DFT results

| compound | symmetry | theory | reflectance (450 nm) [%] | reflectance (550 nm) [%] | reflectance (633 nm) [%] | reflectance (650 nm) [%] |
|---|---|---|---|---|---|---|
| GaCoCu2 | F-43m | r2SCAN | 59 | 60 | 69 | 70 |
| BiY6P2Se3 | C2/m | r2SCAN+rVV10 | 28 | 22 | 20 | 19 |
| Cu2RhZr | I4/mmm | r2SCAN | 56 | 54 | 49 | 48 |
| RhNi3Ca2Ge4 | P-4m2 | r2SCAN | 47 | 56 | 61 | 62 |
| GaNi2Fe2 | R-3m | r2SCAN | 52 | 53 | 56 | 55 |
| GaPd2Mg2Sc5 | P4/mbm | r2SCAN | 51 | 55 | 55 | 55 |
| InZn2 | Fd-3m | r2SCAN | 94 | 95 | 95 | 95 |
| InAu4Ba5 | P4/mmm | r2SCAN | 40 | 44 | 49 | 51 |
| Rh2MgSc4 | R-3m | r2SCAN | 42 | 38 | 43 | 43 |
| Ta5ZrC5 | C2/m | r2SCAN | 48 | 50 | 49 | 49 |
| MgPt4Zn8 | I4/mmm | r2SCAN | 47 | 62 | 71 | 72 |
| Ni7As2Te | I4/mmm | r2SCAN | 40 | 50 | 54 | 54 |
| cubic Rh2CuO4 | - | r2SCAN+U | 30 | 24 | 26 | 25 |
| Bi4Sc5Te | I4/m | r2SCAN+rVV10 | 45 | 44 | 43 | 43 |
| AgZr5Sb3 | P6_3/mcm | r2SCAN | 43 | 50 | 52 | 52 |
| CuPtCa2N | P4/mmm | r2SCAN | 52 | 53 | 51 | 51 |
| Ca6Ag5Si | Cmmm | r2SCAN | 47 | 63 | 70 | 70 |
| Ga3Pt4Mg2 | Cmce | r2SCAN | 54 | 60 | 66 | 67 |
| W3Mo4 | I4/mmm | r2SCAN | 57 | 57 | 58 | 58 |
| ZrYLa2P4 | P2/m | r2SCAN | 37 | 38 | 36 | 36 |
| PaBa3Li2O6 | P-3m1 | r2SCAN | 12 | 9 | 8 | 8 |
| Ga2ZnMn3 | P4/mmm | r2SCAN | 49 | 50 | 51 | 51 |
| Fe6CrGe | P4/mmm | r2SCAN | 56 | 65 | 65 | 64 |
| Ru7Y4Ge6 | Im-3m | r2SCAN | 51 | 53 | 57 | 57 |
| ZnRu2Y2 | Immm | r2SCAN | 55 | 50 | 53 | 53 |
| PdZr6C4 | Cmcm | r2SCAN | 42 | 41 | 44 | 44 |
| InY5 | P4/mmm | r2SCAN | 50 | 46 | 49 | 50 |
| GaMn3Ti2 | P6_3/mmc | r2SCAN | 52 | 55 | 58 | 58 |
| AlGa2Pd4Ca | R-3m | r2SCAN | 45 | 64 | 70 | 71 |
| Ag2Nb3 | I4/mmm | r2SCAN | 59 | 57 | 59 | 59 |
| BiGa | P4/nmm | r2SCAN+rVV10 | 71 | 73 | 71 | 71 |
| Cd3NaRb4F12 | Im-3m | r2SCAN | 1 | 4 | 4 | 4 |